amorphous SiO2 with 4.1 OH/nm², band of the scissor of SiH2 bonded to two O (one mode per cell) at the reacting site after the step O-H* + O-SiH3* → (O)2SiH2* + H2 (earlier: SiH3(NiPr2) binds at O-H and loses NiPr2 as HNiPr2), cell area 1.5 nm² / rev-vdW-DF2 (remark: such values missed their lab check in r2SCAN+rVV10; one small patch, and a learned potential made the glass; the product may have lower forms) / harmonic vibrational wavenumber ν̃ 960 cm^-1
Si(100)-(2×1):H with one H bonded to each Si of every dimer, gain peak (mostly the Si-H stretch of SiH bonded to three Si) in the infrared difference spectrum (after less before, reacting groups only, field normal to the surface, 20 cm-1 line width) of the step Si-H* + Si(nPr)Cl3 → Si-Si(nPr)Cl2* + HCl, cell area 1.2 nm² / r2SCAN+rVV10 (remark: the product may have lower forms) / harmonic vibrational wavenumber ν̃ 2180 cm^-1
β-Si3N4(0001) with 6.0 NH2 and 6.0 NH per nm², band of the antisymmetric C-H stretch of CH3 bonded to N (the higher in wavenumber of 2 such; 3 modes per cell) at the reacting site after the step N-H* + SiMe2(NMe2)2 → N-SiMe(NMe2)2* + CH4, 1.5 nm² cell / r2SCAN+rVV10 (remark: such values missed their lab check in r2SCAN+rVV10; the product may have lower forms) / intensity-weighted band centre (harmonic) 3096 cm^-1 / anharmonic frequency (Morse estimate) 2963 cm^-1 / harmonic wavenumber ν̃ of the deuterated analogue (D instead of H) 2289 cm^-1
monoclinic HfO2 (space group P21/c), C on O's site next to Ca on Hf's site, charge -1, at a 3-fold site of O, C1 symmetry, local vibrational mode: the only one / HSE06 at r2SCAN's lattice (remark: its lab check passed, but had no case like this) / ω_harm 918 cm^-1